Calculated properties

When a neutral vacancy on the Ge sublattice (site 2 of 2) in germanium nitride (No. 159) (28-atom supercell, N-rich conditions) is calculated with DFT (r2SCAN) (remark: doubtful: it includes the strain energy of another functional's geometry), the ΔEf is 8.4 eV.

Experiment gives BiSe (P-3m1) a = 5.99 Å (298 K). We ran PBE+D3(BJ) on nevskite (bismuth monoselenide) and found that its lattice parameter a is 4.213 Å and its c-axis lattice parameter is 22.65 Å.

We ran PET-MAD-S 1.6 (machine-learned potential) on Ca3Ag3AsP2 (No. 189) and found that its average volume per atom is 20 Å3/atom.

We ran DFT (PBEsol) on BaCP2 (No. 166) and found that its average volume per atom is 34 Å3/atom.